{"formula": "one CO molecule on free-standing monolayer h-BN with a six-atom hole (one ring) whose 6 rim atoms each carry one H", "case": "in its physisorption well on the way out", "xc": "HSE06-D3(BJ) on r2SCAN+rVV10 geometries", "calculated E_LUMO − E_HOMO at Γ (72 sheet atoms per periodic cell) [eV]": 5.12}